Simulation summary

We ran r2SCAN+rVV10 shifted to the HSE06 gap on trigonal Li4TlBr5 in P3m1 and found that its direct absorption onset at α = 1 μm⁻¹ is 3.71 eV, its computed blueshift of the absorption onset from the bandgap is 0.50 eV, its direct absorption onset at α = 10 μm⁻¹ is 4.80 eV, its absorption coefficient at 589 nm from direct transitions is 0.00 per μm and its ideal solar cell efficiency for a 0.5 μm thick absorber with direct absorption only is 0.6 %. We ran r2SCAN shifted to the HSE06 gap on RbLiV2O6 in C2/c and found that its direct absorption onset at α = 1 μm⁻¹ is 4.49 eV, its computed blueshift of the absorption onset from the bandgap is 0.10 eV, its direct absorption onset at α = 10 μm⁻¹ is 4.91 eV, its absorption coefficient at 589 nm from direct transitions is 0.00 per μm and its ideal solar cell efficiency for a 0.5 μm thick absorber with direct absorption only is 0.0 %. We ran r2SCAN shifted to the HSE06 gap on triclinic NaGdP2S6 in P-1 and found that its direct absorption onset at α = 1 μm⁻¹ is 3.58 eV, its computed blueshift of the absorption onset from the bandgap is 0.09 eV, its direct absorption onset at α = 10 μm⁻¹ is 4.30 eV, its absorption coefficient at 589 nm from direct transitions is 0.00 per μm and its ideal solar cell efficiency for a 0.5 μm thick absorber with direct absorption only is 0.9 %. We ran r2SCAN shifted to the HSE06 gap on monoclinic rubidium hydrogen sulfate in P21/c and found that its direct absorption onset at α = 1 μm⁻¹ is 8.66 eV, its computed blueshift of the absorption onset from the bandgap is 1.27 eV, its direct absorption onset at α = 10 μm⁻¹ is 9.55 eV, its absorption coefficient at 589 nm from direct transitions is 0.00 per μm and its ideal solar cell efficiency for a 0.5 μm thick absorber with direct absorption only is 0.0 %.